r2SCAN+U run on ordered CuTa₀.₅Nb₀.₅O₃ (space group No. 12) finished: shear modulus = 28 GPa, Young's modulus E = 72 GPa
r2SCAN+U run on Ni₄MnO₅ (space group No. 87) finished: shear modulus = 98 GPa, Young's modulus E = 252 GPa
r2SCAN+rVV10 run on In₂WN₄ (space group No. 227) finished: shear modulus = 94 GPa, Young's modulus E = 245 GPa
r²SCAN run on ordered K₀.₅Na₀.₅Cu₃S₂ (space group No. 166) finished: shear modulus = 11 GPa, Young's modulus E = 29 GPa
r2SCAN+rVV10 run on BaAu₂SnS₄ (space group No. 23) finished: shear modulus = 12 GPa, Young's modulus E = 32 GPa
r2SCAN+rVV10 run on AlB2-type BaGa₂ finished: shear modulus = 29 GPa, Young's modulus E = 71 GPa
r²SCAN run on KBaPb₂Hf₂TiTaS₁₂ (space group No. 1) finished: shear modulus = 28 GPa, Young's modulus E = 74 GPa
r2SCAN+rVV10 run on Na₃Li₂SrNbNiAs₄ (space group No. 1) finished: shear modulus = 26 GPa, Young's modulus E = 66 GPa
r2SCAN+rVV10 run on MgBeTe₂ (space group No. 122) finished: shear modulus = 23 GPa, Young's modulus E = 59 GPa
r²SCAN run on Sr₂CaOs₉Pt₃Sb₃₆ (space group No. 147) finished: shear modulus = 67 GPa, Young's modulus E = 167 GPa
GGA-PBEsol run on Nb4CP3 (space group P63/mmc) finished: shear modulus = 144 GPa, Young's modulus E = 355 GPa
r2SCAN+rVV10 run on K11In(PO4)4 (space group P1) finished: shear modulus = 16 GPa, Young's modulus E = 42 GPa